Computed values

Q: What does PET-OMat-S (machine-learned potential) give for the (110) surface plane of TiFeCuAl (F4̄3m) (4.1 Å thin film)?
A: The specific surface energy is 1.71 J/m2.

Task: estimate the r²SCAN result for Rb₂AgNiF₆ (Fm3̄m).
Answer: atomic volume 14.9 Å³/atom

Q: What does PBEsol give for the (110) surface of Rb5Cl4I (I4/mmm) (10.1 Å film)?
A: The VBM depth below vacuum is 5.54 eV.

Q: What does r²SCAN give for MgHgS₂ (R3̄m)?
A: The atomic volume is 24.1 Å³/atom.